DFT results

At the r2SCAN+rVV10 level, cubic Cs₂RbBiTe₃ (space group P2₁3, No. 198) shows a formation energy from the elements of -0.98 eV atom⁻¹.
According to r2SCAN+rVV10, monoclinic As₂SeS₂ (space group P2₁/c, No. 14) has a formation energy from the elements of -0.17 eV atom⁻¹.
According to r2SCAN+rVV10, monoclinic Na₂SbAsSe₄ (space group C2, No. 5) has a formation energy from the elements of -0.69 eV atom⁻¹.
At the r2SCAN+rVV10 level, As3N (space group R-3m) shows a formation energy from the elements of 0.35 eV atom⁻¹.